{"compound": "near-interface V_N–H defect in the HfO2/GaN(0001) stack", "system": "1.5 Å inside GaN from interface 1, HfO2/GaN on the (0001) Ga face", "method": "r2SCAN meta-GGA", "remark": "one site in one model; the defect moves or rebonds away from this site; includes a wider rearrangement of the stack; the passivant doesn't stay bonded at the defect; its depth differs with its charge; not checked against measurements", "E_bind(H) referenced to H interstitial 5.1 Å deep in GaN, E_F at valence-band maximum of GaN, positive for binding [eV]": 1.38, "binding energy (positive if bound) relative to interstitial H 5.1 Å into the GaN, Fermi level at mid-gap of GaN [eV]": 1.16}
{"compound": "isolated Co adatom on 2 ML of pseudomorphic Cu on Ru(0001)", "method": "transition-state theory on r2SCAN+rVV10", "remark": "not checked against measurements; the added element's arrangement is assumed; the prefactor is assumed, and may be tenfold off", "per-path rate constant for adatom exchange with a surface atom at 25 °C [s⁻¹]": 1e+06, "per-path rate constant for adatom exchange with a surface atom at 100 °C [s⁻¹]": 2.2e+07, "per-path rate constant for adatom exchange with a surface atom at 250 °C [s⁻¹]": 7.3e+08, "per-path rate constant for adatom exchange with a surface atom at 400 °C [s⁻¹]": 5.1e+09}
{"compound": "C-type yttrium oxide", "system": "oxygen-oxygen pair (O_i–O_i), charge 0, C1 symmetry, local vibrational mode: the highest of 2, mainly a stretch of O-O", "method": "HSE06 at r2SCAN's lattice", "remark": "its lab check passed, but had no case like this", "ν_harm [1/cm]": 1026}
{"compound": "molybdenum disulfide", "system": "Mo PKA, 2H, bonded to 6 S, 150-atom periodic cell, 0 K, lattice optimised with r2SCAN+rVV10, four-index PKA direction [0.69 0.31 -1 -0.51], 31° from the closest bond, path 1.2 Å from the S atom lying 2.1 Å ahead", "method": "r2SCAN molecular dynamics", "remark": "not checked against measurements; from the kinematics of one head-on collision with a free atom", "threshold H ion energy for any lasting displacement damage [eV]": 525, "threshold He ion energy for any lasting displacement damage [eV]": 140, "threshold B ion energy for any lasting displacement damage [eV]": 59.3, "threshold F ion energy for any lasting displacement damage [eV]": 39.1, "threshold Ar ion energy for any lasting displacement damage [eV]": 26.0, "threshold As ion energy for any lasting displacement damage [eV]": 21.9}